crystal, space group, case, method, result
Fe2BiO, I41/amd, -, DFT-r2SCAN, modulus of rigidity 26 GPa; elastic modulus (E) 71 GPa
Ba2Hg(BO3)2, Pnnm, (111) facet, DFT-r2SCAN, surface energy 0.4 J m-2
Li2CuBN2, P42/mnm, -, r2SCAN+rVV10, compression modulus 105 GPa
KAl3SnP4, P3m1, -, r2SCAN+rVV10, modulus of rigidity 34 GPa; elastic modulus (E) 86 GPa